First-principles data

Task: estimate the r2SCAN+rVV10 with HSE06 band edges result for MgTiO3 (10−14) with a W (110) overlayer.
Answer: n-type Schottky barrier height 0.992 eV

Task: estimate the r2SCAN+rVV10 with HSE06 band edges result for a R-3m PdCoO2 (01-12)/Fd-3m ZnFe2O4 (110) Schottky contact (remark: this method failed a lab check: a barrier's change between two metals on one substrate).
Answer: n-type Schottky barrier height 1.35 eV and p-type Schottky barrier height 1.54 eV

Q: What does r2SCAN+rVV10 with HSE06 band edges give for P-3m1 ZrTe2(0001) on R-3m CdCl2(0001) (remark: this method failed a lab check: a barrier's change between two metals on one substrate)?
A: The n-type Schottky barrier height is 0.937 eV and the p-type Schottky barrier height is 3.92 eV.

Q: What does r2SCAN with HSE06 band edges give for ZnTe (110) with a Sc3Si5 overlayer (remark: this method failed a lab check: a barrier's change between two contacts on one III–V crystal; this method failed a lab check: a barrier's change between two nitrides or other such compounds on Si or Ge)?
A: The n-type Schottky barrier height is 0.965 eV and the p-type Schottky barrier height is 0.994 eV.

Task: estimate the r2SCAN+rVV10 with HSE06 band edges result for monolayer WSe2 on W(100) (remark: this method failed a lab check: a barrier's change between two contacts, against spectra).
Answer: n-type Schottky barrier height 0.691 eV and p-type Schottky barrier height 1.06 eV

Q: What does r2SCAN+rVV10 with HSE06 band edges give for a P2_1/c MoO2 (010)/Pnma SnSe (100) Schottky contact (remark: this method failed a lab check: a barrier's change between two metals on one substrate)?
A: The n-type Schottky barrier height is 1.01 eV and the p-type Schottky barrier height is -0.0239 eV.

Q: What does r2SCAN+rVV10 with HSE06 band edges give for a P6_3/mmc Ru (10-10)/I4/mmm Cs2HgO2 (001) Schottky contact (remark: this method failed a lab check: a barrier's change between two metals on one substrate)?
A: The n-type Schottky barrier height is 1.55 eV and the p-type Schottky barrier height is 1.85 eV.

Q: What does r2SCAN+rVV10 with HSE06 band edges give for a P2_13 RhSi (110)/P4_2/mnm ZnF2 (110) Schottky contact, lattice match 2 (remark: this method failed a lab check: a barrier's change between two metals on one substrate)?
A: The n-type Schottky barrier height is 1.51 eV and the p-type Schottky barrier height is 4.64 eV.